First-principles data

r2SCAN gives cubic Ca3Sr3P2Cl6 in I213 a calculated Eg of 2.08 eV.